First-principles data

formula  space group  system  method  remark  result
a-InGaO (In:Ga = 2:1)  -  O atom (bonded to 3 In; 2.59 Å from the defect) at an O vacancy with one H 4.1 Å away (charge -1; as H on metal; the missing O was bonded to 1 In and 2 Ga; the metals nearest to the vacant site are In at 1.6 Å, In at 1.6 Å, In at 2.9 Å, In at 3.2 Å and Ga at 3.5 Å)  DFT-r2SCAN  not checked against measurements; a learned potential made the glass; metals trap two of the electrons, and in HSE06 such forms are almost never as stable as charge +1; without the cell's charged background, about 0.2 eV higher per unit of positive charge; with the core hole its sign may differ  initial-state ΔBE(O 1s) vs. the O mean in the defect-free film -0.84 eV; initial-state chemical shift of the O 1s XPS binding energy from the same atom's defect-free value -0.26 eV
TiC  Fm-3m  interstitial Cd  optB86b-vdW on r²SCAN geometries  not checked against measurements; it pushes an atom of C off its site  solution energy of Cd relative to bulk Cd 8.27 eV
gaseous Au(CO)  -  name: carbonylgold  binary-encounter-Bethe (BEB) theory on G0W0 levels//ωB97X-D3(BJ)  not checked against measurements  total ionization cross section at an incident electron energy of 8 eV 0.0384 Å²; total ionization cross section at an incident electron energy of 10 eV 0.327 Å²; total ionization cross section at an incident electron energy of 12 eV 0.833 Å²; total ionization cross section at an incident electron energy of 15 eV 2.10 Å²; total ionization cross section at an incident electron energy of 20 eV 4.08 Å²; total ionization cross section at an incident electron energy of 30 eV 6.92 Å²
N-terminated ε-TaN(10-11) with subsurface interstitial O  -  weakest-bound O at 9.5 atoms/nm² (8/cell), most stable subsurface site at depth ≤ 2.15 Å, others still adsorbed  BEEF-vdW on rescaled rev-vdW-DF2 geometries  the same calculation in rev-vdW-DF2 missed its lab check on pure metals; the layer reconstructs the surface, and other reconstructions may be lower; a whole plane shifted sideways, so it may depend on the slab's size; reference state: metastable, as a structure with a displaced host atom lies lower  E_rel with respect to O_ads 0.39 eV
ZrO2:Y,V (6.25 and 6.25 cat%, respectively) in the monoclinic P21/c phase  -  fully relaxed, single Zr28Y2V2O64 SQS  r²SCAN+rVV10  -  εr^S (static, mean) 21.5; smallest principal component of the clamped static dielectric tensor 16.8; intermediate principal value of the clamped static dielectric tensor 22.9; ε_max^S (static, largest principal value) 25.0
ZrCl4 adsorbate on an AlN(10-10) slab whose top Al each carry one F and whose top N each carry one H  -  associative (non-dissociative) adsorption at 1.08 nm⁻²  ωB97M-V//r²SCAN+rVV10  not checked against measurements  E_ads (negative for stable adsorption) -1.49 eV
hafnium silicate (HfSiO4)  I4_1/amd, #141  vacant Si site, charge +2, spin 2, about Cs symmetry, nucleus: O with 1 Si at 1.63 Å and 2 Hf at 2.13 to 2.32 Å, 2.2 Å from the atom with the most spin  DD-PBE0 on HSE06 geometries  a lower, rearranged state exists; the state is in doubt; the sign means little, as η is near 1  ¹⁷O quadrupole coupling constant 3.86 MHz
In_Al defect near the interface between amorphous Al2O3 and the amorphous InGaZnO4 beneath it  -  site in the amorphous Al2O3 film, 1.4 Å off interface 2, CN = 4 (O)  DFT-HSE06  one site in one model  net magnetic moment (spin only) in charge state 0 0.00 Bohr magnetons; length of the shortest bond formed by the In atom, with O, charge state 0 2.002 Å; intrinsic atomic orbital (IAO) partial charge of In in charge state 0 1.26 e
(111) face of bare silver  -  ordered monolayer of the thiol C12H23F3S (R-SH → RS* + ½ H2, R = 12,12,12-trifluorododecyl)  BEEF-vdW on rev-vdW-DF2 geometries  not checked against measurements; without the metal adatoms that real thiolates bind; a small difference, which magnifies errors  differential reaction energy per molecule from 3.47 to 3.97 molecules/nm² (negative = favorable) 0.0 eV; differential reaction energy per molecule from 3.97 to 4.63 molecules/nm² (negative = favorable) -1.3 eV
abstraction Pt(CH3)2(CO)2(g) + O(g) → Pt(CH2)(CH3)(CO)2(g) + OH(g)  -  -  transition-state theory with Eckart tunneling on PW6B95-D3(BJ)//ωB97X-D3(BJ)  not checked against measurements  log10(k∞/cm³ molecule⁻¹ s⁻¹) at 100 °C -12.1; log10(k∞/cm³ molecule⁻¹ s⁻¹) at 200 °C -12.0; log10(k∞/cm³ molecule⁻¹ s⁻¹) at 300 °C -12.0; log10(k∞/cm³ molecule⁻¹ s⁻¹) at 400 °C -11.9
the reaction SiF3* → SiF2* + F* on Co/Si-terminated CoSi2(110)  -  -  harmonic transition-state theory on RPBE//rev-vdW-DF2  -  log₁₀ of the forward rate constant kf (s⁻¹) at 200 °C 6.8; log₁₀ of the forward rate constant kf (s⁻¹) at 300 °C 7.9; log₁₀ of the forward rate constant kf (s⁻¹) at 400 °C 8.6; log10 kb (s⁻¹ per site, unit coverages) at 300 °C 11.5
low-cristobalite SiO2(101) carrying 4.9 single (Q³) SiOH groups per 100 Å²  -  reaction O-SiH2(NEt2)* + H2O2 → O-SiH2(OOH)* + HNEt2 (co-reactant's ligand exchange; following O-H* + SiH2(NEt2)2 → O-SiH2(NEt2)* + HNEt2; the grafted Si is bonded to one O of the surface), lateral cell size 1.63 nm²  transition-state theory on r²SCAN+rVV10  this method missed its lab check on barriers; other bonds change too  log10 reaction rate (s⁻¹ per free site, from the gas, 1 Torr, 200 °C) 4.7; log10 reaction rate (s⁻¹ per free site, from the gas, 1 Torr, 300 °C) 4.2; log10 reaction rate (s⁻¹ per free site, from the gas, 1 Torr, 400 °C) 3.8; log10 of the first-order rate constant in s⁻¹ for barrier crossing from the adsorbed state at 100 °C 9.2; log10 of the first-order rate constant in s⁻¹ for barrier crossing from the adsorbed state at 200 °C 9.9; log10 of the first-order rate constant in s⁻¹ for barrier crossing from the adsorbed state at 300 °C 10.4
amorphous GeO2  -  reaction Ge-O + CH3OH → Ge-OCH3 + H-O of one molecule with one Ge-O bond, at one 1.77 Å bond picked for a low transition state, with the attacked Ge bonded to 4 O, and the leaving O to 2 Ge at an angle of 124° to the bond  r²SCAN on r²SCAN+rVV10 geometries  barely checked against measurements; a learned potential made the glass; probably about 0.2 eV too low, to judge by coupled cluster on molecules  relative TS energy ΔETS (w.r.t. the gas-phase reactant and guest-free glass) 0.09 eV
amorphous Ga-Zn oxide (Ga:Zn = 5:1)  -  O atom (bonded to 3 Ga; 2.50 Å from the defect) at an O vacancy (charge +2; the missing O was bonded to 3 Ga; nearest metals Ga at 1.8 Å, Ga at 2.0 Å, Ga at 2.4 Å, Ga at 3.2 Å and Ga at 3.2 Å)  DFT-r2SCAN  such values missed their lab check; a learned potential made the glass  ¹⁷O QCC (C_Q) 6.53 MHz; EFG asymmetry parameter η 0.40
single Cu adatom on monolayer h-BN under 3% of biaxial tension  -  -  transition-state theory on HSE06//r²SCAN+rVV10 with r²SCAN+rVV10's prefactor  the same calculation in r2SCAN+rVV10 missed its lab check on barriers  rate constant k_hop(25 °C) per path, easiest direction 7.5e+10 s⁻¹
clean β-Si3N4(10-10) surface  -  surface N atom (bonded to 4 Si; 1.9 Å below the adsorbate-free surface's top heavy atom; one of 3 alike) beside intact adsorbed HNMe2, adsorption density 0.76 nm⁻²  r²SCAN ΔSCF on r²SCAN+rVV10 geometries  its lab check passed, but had no case like this; a bond of the surface opens  N 1s binding energy (referenced to the vacuum level of the adsorbate-free surface, calibrated to one measured line) 404.12 eV; binding energy offset of the nitrogen 1s photoemission peak from the substrate's own peak 0.60 eV; initial-state part of BE(N 1s) − BE(substrate N 1s) 1.04 eV; final-state contribution to the N 1s core-level shift relative to the substrate peak -0.44 eV
Co-on-Al substitutional defect at a CsCl-type RuAl Σ5 (210)[001] symmetric tilt CSL boundary  -  number of solute atoms per unit GB area = 0.84 nm⁻²  DFT-PBEsol  the functionals differ on the solute's moment  magnetic moment of the Co solute 1.26 Bohr magnetons
hydroxylated α-Al2O3(0001), with 15.3 bridging OH per nm²  -  reaction O-H* + O-Ti(OH)3* → (O)2Ti(OH)2* + H2O (condensation; following O-H* + TiCl4 → O-TiCl3* + HCl and then O-TiCl3* + H2O → O-TiCl2(OH)* + HCl and then O-TiCl2(OH)* + H2O → O-TiCl(OH)2* + HCl and then O-TiCl(OH)2* + H2O → O-Ti(OH)3* + HCl; the grafted Ti is bonded to one O and two OH of the surface), 1.37 nm² cell  r²SCAN+rVV10  -  E_HOMO − E_vac of the slab before the reaction step -5.98 eV; lowest unoccupied orbital energy of the unreacted slab on the vacuum scale -1.74 eV; Δμ⊥ per cell (TS minus unreacted surface, positive toward vacuum) 0.10 e Å
gallium phosphide (GaP)  F-43m, #216  primary Ga recoil, single 9.95 eV recoil event, 4 P nearest neighbours, 144-atom supercell at 0 K, initial velocity ~3° from [-1-1-1] and 68° from the vector to one of those neighbours, aimed to miss the P atom 4.0 Å ahead by 2.1 Å  RPBE on r²SCAN geometries  not checked against measurements  trajectory's peak potential energy above that of the defect-free crystal 8.02 eV
monoclinic hafnium oxide  P2_1/c, #14  N–Ti complex (N(O)–Ti(Hf)), charge +2, spin 1/2, on the O site with 3 Hf at a mean 2.08 Å, about C1 symmetry, nucleus: O with 1 Ti at 1.93 Å and 2 Hf at 2.13 to 2.20 Å, 2.46 Å from the atom with the most spin  DFT-HSE06  -  a_iso(¹⁷O) -12.2 MHz; ¹⁷O dipolar hyperfine coupling T (A∥ = a_iso + 2T) -9.33 MHz; ¹⁷O quadrupole coupling constant -1.93 MHz; EFG asymmetry parameter η 0.39; spin density integrated over the atom's Voronoi cell 0.056 electrons; Ns↑ − Ns↓ in the atom's PAW sphere 0.002 electrons
clean (0001) surface of ruthenium  -  band of the antisymmetric C-H stretch of CH3 bonded to N (2 modes per cell) at the reacting site after the step SiMe3* → SiMe2* + Me* (earlier: SiMe3(NMe2) dissociates at its bond to NMe2), A_cell = 1.0 nm²  r²SCAN+rVV10  the product may have lower forms  average length of the stretching bonds 1.099 Å; axial component of the bond's Cartesian interatomic force constant 28.0 eV/Å²
interstitial oxygen near the interface between amorphous HfO2 and the underlying amorphous In3GaZn2O8  -  depth 1.0 Å in a-HfO2 from interface 1, q = +2: 2 Hf, 1 O and 1 Zn neighbours, q = -2: 1 Hf, 1 In and 1 Zn neighbours  DFT-HSE06  one site in one model; a metastable level; this method missed its lab check  (-1/-2) charge transition level above the VBM of amorphous HfO2 1.64 eV; Ec − E(-1/-2), amorphous HfO2 3.91 eV
amorphous Ga-Zn oxide (Ga:Zn = 1:2)  -  Zn atom (bonded to 4 O; 3.16 Å from the defect) at interstitial H (charge -1; as H on metal; nearest metals Ga at 1.6 Å, Ga at 2.4 Å, Zn at 3.0 Å, Zn at 3.2 Å and Zn at 3.3 Å)  LAK on r²SCAN geometries  such values missed their lab check; a learned potential made the glass; usually not the lowest form at this charge; includes a lasting rearrangement of the glass  ⁶⁷Zn C_Q 15.4 MHz
dicobalt silicide (Co2Si)  Pnma, #62  random vacancies on the Si sublattice, Mott two-current model, 12.0 in every 100 lattice sites, equivalent to 36% of Si sites, spins initialized ferromagnetically, lattice vibrations neglected, direction-averaged  LDA + Kubo-Greenwood on PBEsol geometries  may be somewhat high, as the method gives the perfect crystal a resistivity too; spin mixing could raise it; unreliable and perhaps mostly an artifact, as the method gives even the perfect crystal a sizable resistivity; the host has few or slow carriers, so it may be off severalfold; any ferromagnetism of this host is weak, and may not be real; the lattice partly rebuilt itself on relaxing; a cell changed shape, which a film might not allow; not fully relaxed  residual resistivity ρ0 124 μΩ·cm; concentration-normalised residual resistivity of the defects 10 μΩ cm per % of sites